Computed values

1. TiZrSe3Te [P3m1, no. 156]: LDA average volume per atom 22 Å³/atom
2. Cs2CdHgSb2 [P-6m2, no. 187]: mBEEF average volume per atom 41 Å³/atom
3. TaNbPd [P4/nmm, no. 129]: LDA density of states within about 0.4 eV of the Fermi energy 0.740 states/eV per atom
4. Si2Ge3C [Imm2, no. 44]: r²SCAN (remark: without LO-TO splitting) maximum zone-center phonon frequency (no LO-TO splitting) 651 cm-1
5. HgPbZn3S3Te2 [Cm]: HSE06 ΔE_f -0.5 eV/atom
6. W2RuAl [Cmmm, no. 65]: HSE06 theoretical E_gap 0.0 eV
7. AlB2-type VB2 [P6/mmm], +3% uniaxial strain along [0001]: PBEsol+DMFT largest screened d-shell local moment in the paramagnetic phase 0.155 Bohr magnetons, maximum instantaneous local moment of a d shell 1.774 Bohr magnetons, quasiparticle mass renormalization 1.212
8. AlGaN2 [P3m1, no. 156], (4,4) superlattice: HSE06 theoretical E_gap 3.8 eV